[r2SCAN] YAlAs2 in P3m1: effective mass of electrons = 0.14 mₑ
[HSE06] Sc3Sb2S in Immm, lattice parameters set to Sc3As2S values (remark: without LO-TO splitting): highest phonon wavenumber at q = 0 (without LO–TO splitting) = 357 cm^-1
[SCAN] Al3P2As in I-4m2 (remark: doubtful: it includes the strain energy of another functional's geometry): ΔH_f = -0.70 eV/atom
[MACE-MPA-0 (machine-learned potential)] NaAgGa2Te4 in I-4: Debye temperature Θ_D from the average sound velocity = 143.4 K
[PET-OMat-S (machine-learned potential)] PdAuNi2Sn8 in I4/mmm: ΔH_f = -0.19 eV/atom
[GAM] InGa3PSb3 in P3m1: elastic stiffness constant C44 = 22.31 GPa, Voigt-Reuss-Hill Poisson ratio ν_VRH = 0.235, theoretical Vickers hardness (H_v, empirical model) = 3.791 GPa, longitudinal sound velocity v_l (polycrystalline) = 3.843 km/s, polycrystalline shear wave velocity = 2.261 km/s, Debye temperature Θ_D from the average sound velocity = 238.9 K
[PET-OMat-S (machine-learned potential)] Ga2Al5As2Sb5 in R3m, uniaxially strained by -1.2% along [0001] (remark: without LO-TO splitting): highest phonon wavenumber at q = 0 (without LO–TO splitting) = 353 cm^-1
[r2SCAN] KScO2 in P6_3/mmc: ΔH_f = -3.03 eV/atom
[PBEsol] Au2Ag3 in R-3m: DOS within ~0.2 eV of E_F = 0.266 states/eV per atom
[PET-OMAD-S (machine-learned potential)] CaYIr3Rh in R3m: polycrystalline shear wave velocity = 2.387 km/s, Debye temperature Θ_D from the average sound velocity = 307.1 K
[PET-MAD-S 1.6 (machine-learned potential)] Pd9Mg2Zn in P-3m1: shear modulus (VRH average) = 37.82 GPa, Young's modulus (Voigt–Reuss–Hill average) = 103.6 GPa, highest Gamma-point phonon wavenumber of the calculated cell = 260.7 cm^-1, E_mix (ref. Pd3Zn and Pd3Mg, both Pm-3m) = 3.547 meV per atom, Voigt-Reuss-Hill Poisson ratio ν_VRH = 0.369, longitudinal sound velocity v_l (polycrystalline) = 4.285 km/s
[HSE06] Sn4CdTe5 in I4/m: lowest zone-centre optic mode frequency (negative when imaginary) = -36.71 cm^-1
[LDA] TeBiBr in P3m1: cell volume per atom = 32.5 Å³ per atom
[PET-OMat-S (machine-learned potential)] TiFeNiAl in F-43m, biaxially strained by +4.5% in the (001) plane: cell volume per atom = 13.1 Å³ per atom
[r2SCAN] Mg2Zn2OTe3 in Cm: effective mass of electrons = 0.14 mₑ
[HSE06] Cs2TeI4 in I4/mmm: cell volume per atom = 55.6 Å³ per atom
[SOGGA11] VN2S6 in R3, biaxially strained by +1.5% in the (0001) plane: DOS within ~0.2 eV of E_F = 0.379 states/eV per atom
[PET-OMat-S (machine-learned potential)] Gd2Ni2Si5Ge in Amm2: shear modulus (VRH average) = 43.62 GPa, Young's modulus (Voigt–Reuss–Hill average) = 114.9 GPa, Voigt-Reuss-Hill Poisson ratio ν_VRH = 0.317, longitudinal sound velocity v_l (polycrystalline) = 5.003 km/s, polycrystalline shear wave velocity = 2.590 km/s, Debye temperature Θ_D from the average sound velocity = 339.3 K
[HSE06] Li2ScBO4 in I-4: calculated band-gap energy = 6.51 eV
[PET-OMat-S (machine-learned potential)] ZrRuAg2 in P4/mmm (remark: without LO-TO splitting): highest phonon wavenumber at q = 0 (without LO–TO splitting) = 200 cm^-1
[r2SCAN] Ga5N2As3 in R3m, lattice parameters set to Ga5N2P3 values (remark: without LO-TO splitting): highest phonon wavenumber at q = 0 (without LO–TO splitting) = 671 cm^-1
[PBEsol] CaSnF6 in P312: lowest zone-centre optic mode frequency (negative when imaginary) = 78.18 cm^-1, average high-frequency dielectric constant = 2.124, mean long-wavelength refractive index = 1.457, extraordinary minus ordinary refractive index = 0.022
[PET-OMat-S (machine-learned potential)] LiNi4Sb in F-43m: shear modulus (VRH average) = 48.79 GPa, Young's modulus (Voigt–Reuss–Hill average) = 130.2 GPa, elastic stiffness constant C11 = 182.2 GPa, elastic stiffness constant C12 = 104.7 GPa, elastic stiffness constant C44 = 56.94 GPa, Voigt-Reuss-Hill Poisson ratio ν_VRH = 0.334
[rev-vdW-DF2] delta-AuSn, uniaxially strained by +0.5% along [0001] (remark: without LO-TO splitting): highest phonon wavenumber at q = 0 (without LO–TO splitting) = 149 cm^-1